| formula | space group | system | method | theoretical smallest direct gap [eV] | experiment |
|---|---|---|---|---|---|
| carborundum | P4₂/mnm | - | evGW0@r²SCAN | 4.023 | SiC (3C, F-43m): smallest direct gap 6.0 eV (298 K) |
| Ba₂AuAs | R3m | - | GW (G₀W₀@r²SCAN) | 1.217 | - |
| PdSiS₃ | C2/m | -1.5% uniaxial strain along [010] | DFT-LDA | 1.300 | - |
| aluminium oxide | R3m | -1.5% biaxial strain in the (0001) plane | BLYP+D3(BJ) | 4.732 | unstrained Al2O3 (sapphire, R-3c): band gap 9.0 eV |